gaseous Sn3(Me)6S3 in the saturated vapor over solid Sn3(Me)6S3, molecular crystal, space group P43212, 4 formula units per primitive cell by r2SCAN+rVV10//rev-vdW-DF2 (remark: the same calculation in rev-vdW-DF2 missed its lab check on differences between like compounds; melting and decomposition are ignored) → gas-phase mole fraction at the 1 Torr saturation temperature 1
gaseous InC6H13O3 in the saturated vapor over solid In2(C4H7O3)2(Me)4 (C4H7O3 has SMILES COC(=O)C(C)[O-]), molecular crystal, space group P1, 1 formula unit per primitive cell by PBE0-D4//rev-vdW-DF2 (remark: the same calculation in rev-vdW-DF2 missed its lab check on differences between like compounds; melting and decomposition are ignored; this method overstates metal-organics' vapor pressures, on average over tenfold; a very soft mode may overstate the entropy and pressure) → gas-phase mole fraction at the 1 Torr saturation temperature 2.1e-07
gaseous CuC10H19N2 in the saturated vapor over solid Cu2(C10H19N2)2 (C10H19N2 has SMILES CC(C)(C)N=C1CCC(C)(C)[N-]1), molecular crystal, space group P21/c, 2 formula units per primitive cell by PBE0-D4//rev-vdW-DF2 (remark: the same calculation in rev-vdW-DF2 missed its lab check on differences between like compounds; melting and decomposition are ignored; this method overstates metal-organics' vapor pressures, on average over tenfold) → gas-phase mole fraction at the 1 Torr saturation temperature 4e-19
gaseous Al2(C4H11OSi)2(CH2SiMe3)4 in the saturated vapor over solid Al2(C4H11OSi)2(CH2SiMe3)4 (C4H11OSi has SMILES C[Si](C)(C)C[O-], CH2SiMe3 has SMILES C[Si](C)(C)[CH2-]), molecular crystal, space group P-1, 2 formula units per primitive cell, hypothetical packing copied from the Ga analogue by r2SCAN-D4//rev-vdW-DF2 (remark: the same calculation in rev-vdW-DF2 missed its lab check on differences between like compounds; melting and decomposition are ignored; this method overstates metal-organics' vapor pressures, on average over tenfold) → gas-phase mole fraction at the 1 Torr saturation temperature 1
gaseous CdBr2 in the saturated vapor over solid CdBr2, layered structure, space group R-3m, 1 formula unit per primitive cell by rev-vdW-DF2 (remark: this method missed its lab check on differences between like compounds; melting and decomposition are ignored; the volume may be wrong, to judge by measurements; this functional's sublimation energies depend on the pseudopotentials) → gas-phase mole fraction at the 1 Torr saturation temperature 1